DFT results

PBE+U gives K₂Li₄Mn₂O₅ (P2₁/c) a maximum spin magnetic moment on a single atom of 4.430 μB. PBE+D3(BJ) gives CeO (R3m) (at 3 GPa) (remark: not the ground state) a maximum spin magnetic moment on a single atom of 0.676 μB.